Calculated properties

DFT (r2SCAN) predicts that a Mn interstitial defect in anatase TiO2 (#141) has a Bader charge of the Mn atom in charge state +6 of 2.03 e, a Bader charge of the Mn atom in charge state +5 of 2.02 e, a Bader charge of the Mn atom in charge state +4 of 1.94 e, a Bader charge of the Mn atom in charge state +3 of 1.75 e and a Bader charge of the Mn atom in charge state +2 of 1.57 e.